Computed values

formula & space group & theory & formation energy [eV per atom] & lab value \\
\hline
MnP-type nickel monosilicide & - & OFR2 & -0.49 & formation enthalpy -86.1 kJ/mol (298 K) \\
lead hafnate & Pbam & vdW-DF3-opt2 & -2.72 & - \\
Tl$_{2}$CeP$_{2}$S$_{7}$ & P2$_{1}$/c & r2SCAN+rVV10 & -0.90 & - \\
A15 niobium-germanium & - & B3LYP & -0.26 & - \\